[MACE-MPA-0 (machine-learned potential)] trigonal Ge4SnC3 (P3m1): Voigt–Reuss–Hill shear modulus = 32.02 GPa, Young's modulus (Voigt–Reuss–Hill average) = 83.94 GPa, elastic stiffness constant C11 = 111.7 GPa, elastic stiffness constant C12 = 50.85 GPa, elastic stiffness constant C13 = 47.60 GPa, elastic stiffness constant C33 = 155.8 GPa
[rSCAN] tetragonal CsLiZnO2 (I-4m2): volume = 15.2 Å^3/atom